| Formula | System | Method | Remark | NQCC C_Q for ¹⁷O [MHz] | ηQ |
|---|---|---|---|---|---|
| a-InGaZnO4 at a low density of 5.24 g/cm³ | O atom (bonded to 2 In and 1 Zn; 1.68 Å from the defect) at interstitial H (charge +1; as a hydroxyl; nearest metals Ga at 2.5 Å, Zn at 2.5 Å, Zn at 2.9 Å, In at 3.1 Å and In at 3.4 Å) | DFT (r2SCAN) | such values missed their lab check; a learned potential made the glass | 1.63 | 0.64 |